First-principles data

compound  symmetry  system  functional  remark  surface energy per unit area [J m⁻²]
Zr$_5$C$_4$ (zirconium carbide)  P$\bar{1}$  (1 0 0)-oriented surface  r²SCAN  -  1.8
(0 1 0) wolframite-type MnMoO$_4$ surface  -  -  r²SCAN  -  0.5
CaFe$_2$O$_4$ (calcium iron oxide)  Cmcm  (1 3 0)-oriented surface  r2SCAN+U  -  0.9
Sc$_3$S$_4$ (scandium sulfide)  C2/m  (1 0 1)-oriented surface  r²SCAN  -  0.6
Ag8Cd16Ga7AsS32  Cm  (100) surface  r²SCAN  -  0.4
Nb$_3$MoO$_8$ (niobium molybdenum oxide)  Cm  (4 0 $\bar{1}$)-oriented surface  r2SCAN+U+rVV10  may be polar  1.1
(1 0 0) wurtz-kesterite Li$_2$ZnSnSe$_4$ surface  -  -  r2SCAN+rVV10  -  0.5
FeNiCuGe$_2$ (iron nickel copper germanide)  Pmma  (1 0 1)-oriented surface  r²SCAN  -  1.4
Na$_3$InS$_3$ (sodium indium sulfide)  C2/c  (1 1 1)-oriented surface  r²SCAN  -  0.3
YTi2Ir2  I4/mmm  (101) surface  r²SCAN  -  1.9
SmNi3Zn9(11-1) surface  C2/m, no. 12  spin polarisation off  r²SCAN  -  1.4
(3 1 1) rocksalt CdTe surface  Fm$\bar{3}$m  -  r2SCAN+rVV10  perhaps lowered by a distortion  0.4